Simulation summary

Y₇Zr₈VN₁₆ (space group No. 2) by r2SCAN => density 6.54 g/cm³, cohesive energy 6.77 eV/atom, states at Fermi level 0.242 per eV per atom
Sc₂InSe₄ (space group No. 12) by r2SCAN+rVV10 => density 4.91 g/cm³, energy above competing phases 68 meV/atom, cohesive energy 4.66 eV/atom
CaNiGe₂ (space group No. 63) by PBEsol => density 5.66 g/cm³, energy above competing phases -8 meV/atom, states at Fermi level 0.44 per eV per atom
Y₃Au₇Si₄ (space group No. 12) by r2SCAN => density 11.18 g/cm³, energy above competing phases 27 meV/atom, cohesive energy 4.56 eV/atom, states at Fermi level 0.28 per eV per atom
AgBC₄N₄ (space group No. 215) by r2SCAN => density 1.95 g/cm³, energy above competing phases 585 meV/atom, cohesive energy 5.56 eV/atom; vs measured: density 1.964 g/cm³ (cubic, X-ray density)
La₃AlO₆ (space group No. 148) by r2SCAN => density 5.85 g/cm³, cohesive energy 6.72 eV/atom
Al2Te2Se (space group Imm2) by r2SCAN+rVV10 => density 4.33 g/cm³, energy above competing phases 22 meV/atom, cohesive energy 3.71 eV/atom
Bi₃InS₆ (space group No. 11), no spin by r2SCAN+rVV10 => density 6.12 g/cm³, cohesive energy 3.37 eV/atom
Lu₄GeSe₃ (space group No. 139) by r2SCAN+rVV10 => density 9.42 g/cm³, energy above competing phases -10 meV/atom, cohesive energy 5.54 eV/atom, states at Fermi level 0.30 per eV per atom
Ta₂Te₃ (space group No. 12) by r2SCAN+rVV10 => density 9.34 g/cm³, energy above competing phases -20 meV/atom, cohesive energy 5.26 eV/atom, states at Fermi level 0.32 per eV per atom
RuIr₃O₈ (space group No. 71) by r2SCAN => density 10.55 g/cm³, energy above competing phases -1 meV/atom, cohesive energy 5.22 eV/atom, states at Fermi level 0.42 per eV per atom
Ba₂MgO₃ (space group No. 15) by r2SCAN => density 5.43 g/cm³, energy above competing phases 31 meV/atom, cohesive energy 5.18 eV/atom
Fe₃Zn₅ (space group No. 65) by r2SCAN => density 8.01 g/cm³, energy above competing phases 18 meV/atom, cohesive energy 2.68 eV/atom, states at Fermi level 0.33 per eV per atom
Bi₂₄OsAs₇S₄₈ (space group No. 1) by r2SCAN+rVV10 => density 5.93 g/cm³, energy above competing phases 71 meV/atom, cohesive energy 3.31 eV/atom
ZrPdIn2 (space group Cmcm) by r2SCAN => density 8.74 g/cm³, energy above competing phases 82 meV/atom, cohesive energy 4.13 eV/atom, states at Fermi level 0.60 per eV per atom
Mg₁₅SnTe₈S₈ (space group No. 5), no spin by HSEsol => density 3.33 g/cm³